| compound | symmetry | functional | remark | energy of mixing from GaAl2P2As and InAl2P2As in the Imm2 structure [meV/atom] |
|---|---|---|---|---|
| Al4GaInP4As2 | C2 | SCAN | doubtful: it includes the strain energy of another functional's geometry | 1.357 |